DFT results

In the lab, BaTi4O9 (Pmmn) shows a static permittivity of 37.97 (ceramic, at 4 GHz). With r2SCANh, we obtain for BaTi4O9 (Pmmn) a static dielectric constant κ of 43.
With r2SCAN+rVV10, we obtain for ordered Mg0.4Cd0.2Zn0.4Te (#119) a static dielectric constant κ of 9.
With r2SCANh, we obtain for Li4Ca2MgSi2N6 (C2/m) a static dielectric constant κ of 17.
Calculations on ordered Cd0.5Zn0.5Te (#122) with r2SCANh yield a static dielectric constant κ of 10.